Calculated properties

Crystal, Case, Method, Nuclear quadrupole coupling constant (NQCC) of gallium-69 [MHz], Voronoi spin population of the atom [electrons]
GaN, "interstitial Ga (Gaᵢ), charge +2, spin 1/2, about C3v symmetry, nucleus: Ga with 3 N at 1.94 to 1.95 Å and 6 Ga at 2.43 to 2.51 Å, part of the defect and with the most spin", r2SCAN on HSE06 geometries, -4.53, 0.329
β-Ga₂O₃, "W atom occupying a Ga lattice site (W_Ga), charge +2, spin 1/2, on the Ga site with 6 O at a mean 2.00 Å, about Cs symmetry, nucleus: Ga with 4 O at 1.82 to 1.91 Å, 3.51 Å from the atom with the most spin, mean of 2 alike", PBEsol on HSE06 geometries, 24.4, 0.001